Simulation summary

Within PBE+U, BaScFe2O5 [P4/nmm, No. 129] is found to have an E_form of -2.50 eV per atom. In2GaAlO6 [Cm, No. 8] was studied in LDA, where its E_form equals -2.14 eV per atom. ScAlN2 [C2/m, No. 12] was studied in PBE, where its E_form equals -1.48 eV per atom. Rb2CaZnF6 [P4/mmm, No. 123] was studied in PET-MAD-S 1.6+D3(BJ) (machine-learned potential), where its E_form equals -3.32 eV per atom. CoNi2Al3 [P2/m, No. 10] was studied in LAK (remark: doubtful: it includes the strain energy of another functional's geometry), where its E_form equals -0.52 eV per atom. Within PET-MAD-S 1.6 (machine-learned potential), TiTaCu6 [Pmm2, No. 25] is found to have an E_form of 0.00 eV per atom. CoMo [Pm-3m] was studied in PET-OMat-S (machine-learned potential), where its E_form equals 0.28 eV per atom. Pb2AlNbO6 [P4/mmm, No. 123] was studied in PBEsol (remark: doubtful: it includes the strain energy of another functional's geometry), where its E_form equals -2.19 eV per atom. Within LDA, La2ScYO6 [P4/mmm, No. 123] is found to have an E_form of -3.51 eV per atom. SnVS2Se2 [P-6m2, No. 187] was studied in PBEsol (remark: doubtful: it includes the strain energy of another functional's geometry), where its E_form equals -0.37 eV per atom. KHgSb [P63/mmc] was studied in PBE, where its E_form equals -0.37 eV per atom. Within PBEsol, Nb2W2Mo3 [R3m] is found to have an E_form of 0.35 eV per atom. Within PET-MAD-S 1.6 (machine-learned potential), Y6ScGaN8 [P2/m, No. 10] is found to have an E_form of -1.74 eV per atom. Within PBE, PtPdSi2 [Cc, No. 9] is found to have an E_form of -0.60 eV per atom. BaCuNiSb2 [I-4m2, No. 119] was studied in MACE-MPA-0 (machine-learned potential), where its E_form equals -0.47 eV per atom. Within PBEsol, CuAg2TeS3Br [Cm] is found to have an E_form of -0.18 eV per atom. Within PET-OMat-S (machine-learned potential), Ga4S3Se3 [P2/m, No. 10] (remark: doubtful: it includes the strain energy of another functional's geometry) is found to have an E_form of -0.45 eV per atom. Within PBEsol, YH2Cl [P6/mmm, No. 191] is found to have an E_form of -1.28 eV per atom. ZrTaC2 [P4/mmm] was studied in LAK, where its E_form equals -0.82 eV per atom. Within PET-OMat-S (machine-learned potential), InSc2N3 [Immm, No. 71] is found to have an E_form of -1.19 eV per atom. Within MS2, HfZrN2 [P4/mmm, No. 123] (remark: doubtful: it includes the strain energy of another functional's geometry) is found to have an E_form of -1.83 eV per atom. Experiment gives MgSe (phase not stated) a formation enthalpy of -65.2 kcal/mol (298 K). zinc-blende MgSe [F-43m] was studied in MACE-MPA-0 (machine-learned potential), where its E_form equals -1.26 eV per atom. Within PBE, Sc3AlO6 [Cm, No. 8] is found to have an E_form of -3.32 eV per atom. HfZrNb2S8 [C2/m, No. 12] was studied in r²SCAN+rVV10 (remark: doubtful: it includes the strain energy of another functional's geometry), where its E_form equals -1.50 eV per atom.